Formula & Space group & Case & Functional & Remark & Surface energy [J m⁻²] \\
\hline
Cd$_3$NaRbO$_4$(0 0 1) slab & Cm, #8 & - & DFT (r2SCAN) & may be polar & 0.89 \\
Ta$_3$NaO$_8$(0 1 4) slab & P2$_1$/c, #14 & - & DFT (r2SCAN) & - & 1.13 \\
Sr3Nb4O12 & Im-3 & (310) surface & DFT (r2SCAN) & - & 1.34 \\
Tl$_2$SeBr$_4$Cl$_2$(3 0 1) slab & I4/mmm, #139 & - & DFT (r2SCAN) & perhaps lowered by a distortion & 0.09 \\
Sn$_7$Ti$_3$O$_{20}$(0 1 0) slab & Cmmm, #65 & - & DFT (r2SCAN) & - & 1.05 \\
BeCu$_2$GeTe$_4$(1 0 0) slab & I$\bar{4}$, #82 & - & r2SCAN+rVV10 & - & 0.75 \\
CuRh$_3$(10$\bar{1}$4) slab & R$\bar{3}$m, #166 & - & DFT (r2SCAN) & - & 2.10 \\
GaZr$_2$(1 1 0) slab & I4/mcm, #140 & - & DFT (r2SCAN) & - & 2.00 \\